formula & system & theory & remark & core-level Ru 3d5/2 binding energy (from the Fermi level, calibrated to one measured line) [eV] & core-level Ru 3d5/2 binding-energy shift (relative to the substrate's own line) [eV] \\
\hline
Ru(0001), with a quarter layer of O in hcp hollows (2×2) & surface Ru atom (bonded to O and 9 Ru, and to N of the adsorbate; 1.0 Å below the adsorbate-free surface's top heavy atom; one of 2 alike) beside the adsorbed product of the step Hf(NMe2)4 → Hf(NMe2)3* + NMe2*, coverage 0.99 per nm² & PBEsol ΔSCF on r²SCAN+rVV10 geometries & its lab check passed, but had no case like this; the product may have lower forms & 280.22 & 0.23 \\